Compound & Symmetry & System & Functional & Seebeck coefficient with 10²⁰ holes per cm³ at 300 K, with scattering in proportion to the density of states [μV/K] \\
\hline
Cd5TeSe4 & P3m1 & temperature: 300, doping: 20 & scattering in proportion to the density of states in r²SCAN & 58 \\